Computed values

SiGe(001)–PdCoO2 interface | r2SCAN with HSE06 band edges (remark: this method failed its lab check) | n-type SBH 0.30 eV | p-type SBH 0.73 eV
I4/mmm NbPd3(001) on Fm-3m InTe(100) | r2SCAN+rVV10 | work of separation (WoS) 2.26 J m-2 | minimum distance across the interface d_min 2.60 Å | contact potential difference Φ(NbPd3) − Φ(InTe) 0.37 eV